Computed values

compound & space group & case & method & result \\
\hline
CrRbS$_{2}$O$_{8}$ & P$\bar{3}$ & fixed KCrS$_{2}$O$_{8}$ cell & hybrid DFT (HSE06) & largest spin moment on one atom 2.846 μB \\
H4MnO2F2 & C2/m & - & r2SCAN+rVV10 & largest spin moment on one atom 4.606 μB; median energy of the optical transitions 14.05 eV \\
ReBaF$_{6}$ & R$\bar{3}$m & - & DFT (r2SCAN) & largest spin moment on one atom 1.768 μB \\
MnLa$_{2}$CdO$_{6}$ & R$\bar{3}$ & fixed MgLa$_{2}$MnO$_{6}$ cell & DFT (PBEsol) & largest spin moment on one atom 2.611 μB; magnetocrystalline anisotropy (positive for an easy axis) 0.010 meV/atom; magnetocrystalline anisotropy per volume (positive for an easy axis) 0.140 MJ/m³; orbital moment of the most magnetic element -0.025 μB \\
NpLi$_{3}$S$_{4}$ & C2/c & - & DFT (r2SCAN) & largest spin moment on one atom 2.586 μB \\
OsLaRa$_{2}$O$_{6}$ & Fm$\bar{3}$m & +2% biaxial strain parallel to (001) & hybrid DFT (HSE06) & largest spin moment on one atom 2.235 μB \\
CrAg$_{2}$Se$_{2}$F & Pmmn & magnetic moments reversed on every other (010) plane & mBEEF & largest spin moment on one atom 3.129 μB \\
CrBaLi$_{2}$O$_{4}$ & I$\bar{4}$2m & ↑↑ spin arrangement & DFT (LDA) & largest spin moment on one atom 1.531 μB \\
SnNiTl$_{2}$Te$_{4}$ & I$\bar{4}$2m & - & DFT (r2SCAN) & largest spin moment on one atom 1.169 μB \\
C$_{10}$H$_{14}$N$_{4}$NiO$_{10}$ & P$\bar{1}$ & at 2 gigapascals & HSEsol & largest spin moment on one atom 1.742 μB \\
Gd$_{2}$CN$_{2}$O$_{2}$ & P$\bar{3}$m1 & - & DSH & largest spin moment on one atom 6.926 μB \\
rutile VO$_{2}$ & - & ↑↑ spin arrangement & MS-PBEl & largest spin moment on one atom 1.122 μB \\
WMo$_{3}$Ni$_{4}$O$_{16}$ & C2 & - & DFT (PBEsol) & largest spin moment on one atom 1.470 μB \\
MnNiSb$_{2}$O$_{8}$ & Cmmm & - & r2SCAN-L & largest spin moment on one atom 2.726 μB \\
CoRhTiGe & R3m & +0.8% biaxial strain parallel to (0001) & DFT (PBEsol) & largest spin moment on one atom 1.170 μB; energy relative to the unstrained cell 1.666 meV/atom; mean in-plane stress, positive in tension 2.801 GPa \\
alpha-O & - & uniaxial strain ∥ [010]: +2%, transverse dimensions constant & BEEF-vdW & largest spin moment on one atom 0.821 μB \\